DFT results

r2SCAN+rVV10 run on a single Ru adatom on Cu(111) with Zr in a quarter of its top layer (remark: the adatom is metastable, as it's lower once it enters or rearranges the surface; the added element's arrangement is assumed) finished: place-exchange energy with a surface atom = -1.447 eV
optB88-vdW//rev-vdW-DF2 run on Al(CH3)2Cl_ad → Al(CH3)Cl_ad + CH3_ad on CuAl2(001) (θ phase, Al-terminated, 2.2 preadsorbed acac/nm²), 1.83 nm² cell, acac: acetylacetonate (remark: the same calculation in rev-vdW-DF2 missed its lab check on clean surfaces' barriers; the layer has a lower arrangement that the search missed; the surface itself rearranges; it binds differently on the clean surface; the clean surface's cell may differ in width) finished: difference in gas-referenced transition-state energy between the covered and clean surfaces (covered − clean) = 0.12 eV